[DFT-PBEsol] Al2TaTi (I4/mmm, no. 139): crystallographic density Dx = 7.35 g/cm^3, energy relative to competing phases = 27 meV per atom, DOS(EF) = 0.68 per eV per atom
[r2SCAN+rVV10] AlNH3PO4 (P3, no. 143): crystallographic density Dx = 2.02 g/cm^3, energy relative to competing phases = 34 meV per atom, cohesive energy (E_coh) = 4.91 eV atom⁻¹